Simulation summary

hexagonal ScS [P63/mmc], W-for-Sc substitution (W_Sc), 1 in 16; SOGGA; density of states N(E) averaged over approximately EF ± 0.4 eV 0.448 states/eV per atom
tetragonal Ta4CuTe4Se4 [I-4m2]; DFT-PBEsol; density of states N(E) averaged over approximately EF ± 0.4 eV 0.626 states/eV per atom
monoclinic SnGe2STe2 [Pm], neutral Sn on the S site (Sn_S) (next to 4 Ge and 2 Sn), 24-atom cell; DFT-HSE06; theoretical largest Eg near the Fermi energy 0.305 eV; theoretical E_LUMO − E_HOMO 0.000 eV
PtNi2, slab cut parallel to the (001) plane, about 11 Å thick; HSE12s (remark: doubtful: the cells may be in different spin or electronic states, so their differences needn't come from the stated change); density of states N(E) averaged over approximately EF ± 0.2 eV 0.308 states/eV per atom; electron spin polarization in an energy window around EF -26.63 %; largest local spin magnetic moment μ_spin 1.447 Bohr magnetons